DFT results

When hexanethiol adsorbed on a-Al$_{2}$O$_{3}$ with an OH site density of 7.2 sites/nm² (1.11 nm² cell) is calculated with r²SCAN+rVV10 (remark: crowded by its periodic images; one patch of a glass that a learned potential made; the slab has a lower form), the shortest distance from the molecule's S to the surface's Al is 2.56 Å and the net Bader charge of the adsorbed molecule is 0.02 e.